Computed values

CuAuIn₂S₄ (Fmm2), Sn(In) by r2SCAN with HSE06 band edges => zero-phonon line for hole capture in charge state 0 1.36 eV, lattice relaxation energy for hole capture by the 0 charge state 0.38 eV, average vibrational quantum for hole capture by a center of charge 0 26 meV, Huang–Rhys factor S (lower bound, hole capture, q = 0) 14.4, classical barrier for nonradiative hole capture in charge state 0 0.62 eV, peak photon energy emitted if hole capture by the 0 charge state is radiative 0.98 eV
Ca2Ir2O7 (Fd-3m), (111) surface, ending in 3 O over O and, on the other side, ending in 3 O over CaIr3 by r²SCAN => γ_avg 1.29 J/m2, mean tensile surface stress τ (in-plane average) 0.5 N/m
rock-salt MgO, F(O)–B(Mg) center by PBE0 (remark: B_Mg–F_O can rearrange into a lower defect) => charge-state transition level (2+/+) referenced to the VBM 5.58 eV, charge-state transition level (+/0) referenced to the VBM 5.92 eV, charge-state transition level (0/-) referenced to the VBM 6.56 eV
AgCuCdSnSe₄(110) slab (I4̄), top layer CuSnSe₂, then Se and, on the other side, top layer Se, then AgCd by r2SCAN+rVV10 => γ_avg 0.53 J/m2, mean tensile surface stress τ (in-plane average) 0.3 N/m